{"formula": "one Nb dopant at a first-layer Rh lattice site of the Rh(100) slab", "xc": "rev-vdW-DF2", "height h of Nb above the top atoms of the bare surface [Å]": 0.06, "Nb displacement from the ideal lattice site [Å]": 0.06, "distance between Nb and the closest Rh atom [Å]": 2.65, "Bader charge on Nb [e]": 1.21, "Δr_max (host atoms) [Å]": 0.04}
{"formula": "shorted capacitor of polar (Pca21) Hf0.5Zr0.5O2 (001) on Ti-ended TiN(111) and under RuAl(110)", "case": "8 cation planes thick, ordered alloy, rock-salt TiN and CsCl-type RuAl strained to fit the film, abrupt single-domain model, polarization counted from cubic fluorite, polarized away from the top interface", "xc": "TASK on r²SCAN+rVV10 geometries", "remark": "the same calculation in HSE06 missed its lab check; the film became distorted at an interface", "electron barrier Φ_e at the interface with negative bound polarization charge [eV]": 1.83, "E_C − E_F at the interface that the polarisation points towards [eV]": 0.51, "hole barrier Φ_h at the interface with negative bound polarization charge [eV]": 3.46, "hole injection barrier at the electrode to which the polarization points [eV]": 4.78}
{"formula": "silicon", "sg": "Fd-3m", "case": "Be_Si at the perfect screw dislocation, Burgers vector 1/2⟨110⟩, line along ⟨110⟩, core structure: glide set, reconstructed with a double period, one defect per 15.4 Å of line", "xc": "HSE06 on r²SCAN geometries", "remark": "the same calculation in r2SCAN missed its lab check", "segregation energy to the dislocation with E_F at VBM + 0.22 eV, sign chosen so that positive means attraction [eV]": 0.90, "segregation energy to the dislocation with E_F at VBM + 0.95 eV, sign chosen so that positive means attraction [eV]": 0.30}
{"formula": "BiSbTe3", "sg": "P2/m", "case": "B in an interstitial position (B_i), alloy with ordered site occupancies", "xc": "r²SCAN+rVV10", "net atomic charge of B from Bader analysis, defect charge state +3 [e]": -0.07, "net atomic charge of B from Bader analysis, defect charge state +1 [e]": -0.09}
{"formula": "titanium disilicide", "sg": "Cmcm", "case": "C49 phase (a < c < b setting), shear on the (001) plane in the [100] direction, remaining stress components relaxed to zero", "xc": "r²SCAN", "remark": "past the first instability in r2SCAN", "stored elastic energy under 17.5% shear deformation [meV per atom]": 165.3, "stored elastic energy under 21% shear deformation [meV per atom]": 221.3, "stored elastic energy under 24.5% shear deformation [meV per atom]": 277.1, "stored elastic energy under 28% shear deformation [meV per atom]": 331.0}
{"formula": "acid-hydrolytic rupture of the Si–N linkage of SiF3-NHSiH3 (a molecular model of silicon nitride) by H3O⁺ in aqueous media", "case": "2 additional explicit water molecules, 1 M etchant, associative mechanism", "xc": "PBE0-D3(BJ)/SMD//B3LYP-D4", "remark": "this method missed its lab check", "G(INT3, adduct) − G(separated reactants) at 25 °C [kJ mol⁻¹]": 4.9, "ΔG(separated reactants → TS4) at 25 °C (H transfer with Si–O bond breaking) [kJ mol⁻¹]": 38.2, "free energy of the adduct INT4 relative to the isolated reactants at 25 °C [kJ mol⁻¹]": 4.9, "Gibbs energy of the fifth transition state relative to the separated reactants (Si-N breaks and 2 H transfers, 25 °C) [kJ/mol]": 28.5, "ΔG(separated reactants → product complex) at 25 °C [kJ mol⁻¹]": -40.0}
{"formula": "slab model of the tetragonal ZrO2 (101) surface (P42/nmc, free-standing, 6 cation layers)", "case": "Be in the cation layer nearest the surface, 1 Be-for-Zr substitution and 1 missing O per 45 Å² cell, nothing adsorbed, axes of the 3.6 × 3.6 × 5.2 Å cell", "xc": "r²SCAN+rVV10", "remark": "not checked against measurements; the k-mesh can miss a band edge", "ionization energy of the surface near the dopants [eV]": 6.51, "ionization energy at the surface far from the dopants [eV]": 6.60, "electron affinity (EA) at the face closest to the dopants [eV]": 2.80, "electron affinity (EA) at the face farther from the dopants [eV]": 2.89, "calculated bandgap energy (counting any surface states) [eV]": 3.72}
{"formula": "initially bare monoclinic HfO2(-111), after adding 10.7 HF per nm²", "case": "one impact of a neutral 25 eV Ar atom, perpendicular incidence, aimed 0.1 Å off the highest Hf atom, path 1.08 Å from F (1.5 Å above the top) and 1.79 Å from F (0.9 Å above the top), substrate at 0 K, at maximum force on the projectile", "xc": "RPBE on r²SCAN geometries", "remark": "not checked against measurements; one trajectory, not a mean", "potential energy change ΔE_pot from the resting slab and far-off projectile [eV]": 12.15}
{"formula": "reaction Ir(MeCp)(chd)(g) + 9/4 N2H4(g) → Ir(s) + C6H6(g) + 9/2 HCN(g) + 15/4 H2(g) + 3/2 CH4(g)", "case": "chd: 1,3-cyclohexadiene", "xc": "ωB97M(2) with measured sublimation enthalpies", "remark": "the same calculation in ωB97M-V missed its lab check", "298 K reaction enthalpy [eV]": 2.27}
{"formula": "aqueous SiF2O(SiH2O) + H3PO4 ring-opening reaction (Si–O scission at SiF2-O, cluster model of strained SiO2)", "case": "3 additional explicit water molecules, 1 M etchant, associative mechanism", "xc": "ωB97M-V/SMD//B3LYP-D4", "remark": "this method missed its lab check", "electronic energy change on forming the reactant complex from the isolated reactants [kJ mol⁻¹]": -29.6, "relative electronic energy of the first intermediate (adduct, separated reactants = 0) [kJ mol⁻¹]": -73.5, "ΔE_elec of transition state TS2 (2-fold H transfer) vs. separated reactants [kJ mol⁻¹]": -53.6, "relative electronic energy of the second intermediate (adduct, separated reactants set to zero) [kJ mol⁻¹]": -85.5, "electronic energy of the third transition state relative to the separated reactants, Si-O forms and H transfer [kJ mol⁻¹]": -45.9, "IM3 adduct electronic energy (vs. free reactants) [kJ mol⁻¹]": -87.6}
{"formula": "a free-standing (101) film of 6 cation layers cut from anatase (I41/amd) TiO2", "case": "2×1 cell, bare, doped with 2 N for O and 1 O vacancy per 39 Å² cell, dopants in the outermost cation layer", "xc": "PBEsol on r²SCAN+rVV10 geometries", "remark": "not checked against measurements", "E_sol (NH3 in, H2O out) [eV per N]": 2.318, "Δ(E_vac,near − E_vac,far) on doping (faces near to and far from the dopants) [eV]": -0.76}
{"formula": "gaseous Mo(Me-amd)2", "case": "name: bis(N,N'-dimethylacetamidinato)molybdenum", "xc": "G0W0@ωB97X-D3(BJ)//ωB97X-D3(BJ)", "remark": "not checked against measurements", "binding energy of occupied level 13 counted down from the HOMO, degenerate levels counted once [eV]": 11.2, "binding energy of occupied level 14 counted down from the HOMO, degenerate levels counted once [eV]": 11.5, "binding energy of occupied level 15 counted down from the HOMO, degenerate levels counted once [eV]": 11.6, "binding energy of occupied level 16 counted down from the HOMO, degenerate levels counted once [eV]": 13.2, "binding energy of occupied level 17 counted down from the HOMO, degenerate levels counted once [eV]": 13.7, "binding energy of occupied level 18 counted down from the HOMO, degenerate levels counted once [eV]": 14.1}